Calculated properties

With r2SCAN+rVV10, we obtain for InGa3Se3S (P3m1, no. 156) (+2% biaxial strain in the (0001) plane, other dimensions held) a hole conductivity effective mass (directional harmonic mean) of 0.324 m₀, a total energy per atom referenced to zero strain of 7.369 meV per atom and a mean in-plane stress σ∥ (positive = tensile) of 2.267 GPa.
Calculations on LuNbP2I2 (Pm) (+3% biaxial strain in the (100) plane) with PBE+D3(BJ) yield a lattice parameter a of 6.113 angstrom, a b-axis length of 3.924 angstrom, a c of 6.900 angstrom, a density of 5.856 g/cc, an average nearest-neighbor distance of 2.636 angstrom and a shortest center-to-vertex distance in the I coordination polyhedron of 3.003 angstrom.